Computed values

Calculations on Pb2Cd3SSe4 (space group Imm2, #44) with DFT-PBEsol yield a density of 6.997 g/cm³, a mean distance to the nearest neighbour of 2.677 Å, a lattice constant a of 4.313 Å, a lattice constant b of 27.40 Å, a lattice constant c of 4.416 Å and a mean distance from the Pb site to its 4 nearest neighbours of 2.993 Å. Calculations on AlPbO3 (space group P-31m, #162) with DFT-r2SCAN yield a density of 6.276 g/cm³, a mean distance to the nearest neighbour of 1.935 Å, a lattice constant a of 5.058 Å, a lattice constant c of 6.739 Å and a mean distance from the Pb site to its 3 nearest neighbours of 2.086 Å.